{"formula": "CrMo3N4", "sg": "C2/m", "case": "under 10 GPa pressure", "xc": "HSEsol", "computed band gap [eV]": 0.00}
{"formula": "ordered Si0.5Ge0.5", "sg": "Pm", "case": "+1% (001) biaxial strain", "xc": "GGA-PBE", "computed band gap [eV]": 0.26, "measured": "Si0.5Ge0.5 (alloy, amorphous): optical gap 1.45 eV (film, hydrogenated a-Si,Ge:H, about 50 at.% Ge, glow discharge, Tauc plot)"}
{"formula": "MoCrO6", "sg": "Pm", "xc": "vdW-DF", "computed band gap [eV]": 2.01}
{"formula": "N3O4Sc3Ti2", "sg": "I-4m2", "xc": "GGA-PBE", "computed band gap [eV]": 0.48}
{"formula": "Pb6S5Se", "sg": "C2/m", "case": "at 2 GPa", "xc": "mBJ", "computed band gap [eV]": 0.80}
{"formula": "K3Nb2O9Ta", "sg": "Cm", "xc": "GGA-PBEsol", "computed band gap [eV]": 1.99}
{"formula": "Pt3Se2Te4", "sg": "C2/m", "case": "ordered C2/m structure with 50% unlike-atom pairs", "xc": "r2SCAN+D3(BJ)", "computed band gap [eV]": 0.00}
{"formula": "ordered In0.5Al0.5N", "sg": "P3m1", "xc": "DFT-LDA", "computed band gap [eV]": 0.88, "measured": "In0.5Al0.5N (alloy, wurtzite, P63mc): optical gap 2.56 eV (film, sputtered on sapphire, degenerate n-type 10^20-10^21 cm-3, Burstein-Moss shifted)"}
{"formula": "ordered Ge0.5Si4.5C", "sg": "Cm", "case": "-1.5% (010) biaxial strain", "xc": "GGA-PBEsol", "computed band gap [eV]": 0.00}
{"formula": "BiInSb2Se6", "sg": "R3m", "case": "under 2 GPa pressure", "xc": "HSE03", "remark": "doubtful: the step to a band edge, which was taken from another method's bands, may not hold here", "computed band gap [eV]": 0.23}
{"formula": "HfZrNbS6", "sg": "P3m1", "case": "+1.2% biaxial strain in the (0001) plane", "xc": "DFT-LDA", "computed band gap [eV]": 0.00}
{"formula": "ordered CdSe0.25S0.25Te0.5", "sg": "P2/m", "xc": "HSEsol", "computed band gap [eV]": 0.00}